Simulation summary

Formula; Space group; Method; Mass density [g/cm^3]; Average distance from each atom to its closest neighbor [angstrom]; Unit-cell edge length a [angstrom]; b [angstrom]; Unit-cell edge length c [angstrom]; Average distance from Te to its 4 nearest neighbors [angstrom]
HgZn₃SeTeS₂; Pmm2; HSE; 5.734; 2.449; 4.067; 8.257; 5.756; 2.700